First-principles data

r2SCAN run on B atom dissolved interstitially in amorphous Ta₃₉Al₁₄N₄₇, relaxed from the largest voids, site-averaged (remark: this method missed its lab check; a learned potential made the glass; some hops don't start from their lowest state; single hops understate the barrier to diffusion) finished: single-hop diffusion barrier, easiest hop = 1.14 eV, transition-state solution energy for the easiest hop, relative to bulk boron = 2.00 eV
PBEsol on r2SCAN geometries run on Be atom dissolved interstitially in amorphous Ti₄₂Si₈N₅₀, relaxed from the largest voids, site-averaged (remark: the same calculation in r2SCAN missed its lab check; a learned potential made the glass; single hops understate the barrier to diffusion) finished: single-hop diffusion barrier, easiest hop = 0.88 eV, transition-state solution energy for the easiest hop, relative to bulk beryllium = 0.16 eV
r2SCAN run on Li atom dissolved interstitially in amorphous Ru₄₆W₂₈N₂₆, relaxed from the largest voids, site-averaged (remark: this method missed its lab check; a learned potential made the glass; the glass settled further at some sites; single hops understate the barrier to diffusion) finished: single-hop diffusion barrier, easiest hop = 1.13 eV, transition-state solution energy for the easiest hop, relative to bulk lithium = 0.23 eV